Computed values

| Crystal | Symmetry | Case | Method | Remark | Result |
|---|---|---|---|---|---|
| Nb4C2SiGe | P-6m2 | (11-20) surface, 8.0 Å film | HISS | - | average DOS within approximately ±0.2 eV of the Fermi level 0.317 states/eV per atom |
| cubic CaCu3Ir4O12 | Im-3, no. 204 | - | SG4 | - | average DOS within approximately ±0.4 eV of the Fermi level 0.701 states/eV per atom |
| tetragonal CaCoPdGe2 | I-4m2, no. 119 | - | DFT-r2SCAN | - | average DOS within approximately ±0.2 eV of the Fermi level 0.442 states/eV per atom; spin polarization near E_F 12.67 %; largest single-site spin moment (m_max) 1.157 Bohr magnetons |
| triclinic Ag4Al3 | P1, no. 1 | neutral B in an interstitial position, 28-atom host supercell | DFT-HSE06 | - | average DOS within approximately ±0.4 eV of the Fermi level 0.242 states/eV per atom |
| tetragonal Ti3MoRh2 | P4/mmm, no. 123 | (110)-oriented surface, film thickness 6.6 Å | DFT (LDA) | - | average DOS within approximately ±0.2 eV of the Fermi level 1.027 states/eV per atom |
| α-MgAgSb | - | Sb-site Bi, 1-in-8 replacement | mBEEF | doubtful: it includes the strain energy of another functional's geometry | energy of substitution 0.35 eV |
| orthorhombic CaO2 | Immm, no. 71 | - | DFT-HSE06 | - | modulus of rigidity (Hill average) 46.22 GPa; VRH Young's modulus 119.8 GPa; Poisson's ratio ν_H in the Hill approximation 0.296; polycrystalline longitudinal sound velocity 7.139 km/s; speed of sound (shear waves, polycrystal) 3.845 km/s; Debye temperature from elastic wave velocities 546.9 K |
| Ba2OHI | C2/m | (100) surface, 18.2 Å film | DFT-r2SCAN | - | ionization energy 4.72 eV |
| orthorhombic Mn2Au3 | Fmmm, no. 69 | neutral Au monovacancy (10-fold site), 30-atom host supercell | DFT-HSE06 | - | average DOS within approximately ±0.4 eV of the Fermi level 0.292 states/eV per atom; net magnetic moment of the simulation cell (spin only) 0.000 Bohr magnetons; largest single-site spin moment (m_max) 4.470 Bohr magnetons |
| pyrite-type PdSe2 | - | Pd-site Ga, 1-in-8 replacement | rVV10+SOC | - | energy of substitution 0.18 eV |
| monoclinic BaAu8Cu4 | C2/m, no. 12 | Au-site In (14-fold site), 1-in-16 replacement | N12 | - | average DOS within approximately ±0.4 eV of the Fermi level 0.286 states/eV per atom |
| monoclinic Rb2ZrCl4Br2 | C2/m, no. 12 | (010)-oriented surface, film thickness 14.5 Å | DFT (LDA) | doubtful: it includes the strain energy of another functional's geometry | γ_surf 0.11 J/m² |
| rhombohedral YLuSc2O6 | R3, no. 146 | neutral Y monovacancy, supercell size: 40 atoms, reference: pure elements | DFT-r2SCAN | - | energy of formation 13.81 eV |
| Ga2AlAs3 | C2 | - | DFT-HSE06 | - | shortest interatomic contact 2.458 angstrom |
| WRu2Al | P4/mmm | - | DFT-PBEsol | - | average DOS within approximately ±0.2 eV of the Fermi level 0.556 states/eV per atom; ⟨v_F⟩ 4.961 10⁵ m/s; modulus of rigidity (Hill average) 131.2 GPa; VRH Young's modulus 338.9 GPa; elastic tensor component C11 410.5 GPa; elastic tensor component C12 177.6 GPa |
| tetragonal Sr8Pd5Au | I-4, no. 82 | neutral Au interstitial, supercell size: 28 atoms, reference: pure elements | DFT-r2SCAN | doubtful: the cell, or its vacuum, may be too small for this result | energy of formation -0.60 eV |